DFT results

## a-GaZnO (Ga:Zn = 1:2), O atom (bonded to 1 Ga and 3 Zn; 2.45 Å from the defect) at interstitial H (charge -1; as H on metal; nearest metals Zn at 1.7 Å, Zn at 1.7 Å, Zn at 2.6 Å, Ga at 2.7 Å and Zn at 2.7 Å)
r²SCAN results
remark: not checked against measurements; a learned potential made the glass; usually not the lowest form at this charge; without the cell's charged background, about 0.2 eV higher per unit of positive charge; with the core hole its sign may differ
initial-state O 1s binding energy relative to the average for oxygen in the defect-free film: -0.21 eV
O 1s binding energy shift in the initial-state approximation, relative to the same atom without the defect: -0.51 eV

## amorphous InGaZnO_x (In/Ga/Zn molar ratio 1/3/6), O atom (bonded to 1 In, 1 Ga and 1 Zn; 3.24 Å from the defect) at interstitial H (charge -1; as H on metal; nearest metals Zn at 1.6 Å, Zn at 1.8 Å, Zn at 2.6 Å, Ga at 2.9 Å and Ga at 3.4 Å)
r²SCAN results
remark: not checked against measurements; a learned potential made the glass; usually not the lowest form at this charge; includes a lasting rearrangement of the glass; without the cell's charged background, about 0.2 eV higher per unit of positive charge; with the core hole its sign may differ
initial-state O 1s binding energy relative to the average for oxygen in the defect-free film: -0.09 eV
O 1s binding energy shift in the initial-state approximation, relative to the same atom without the defect: -0.20 eV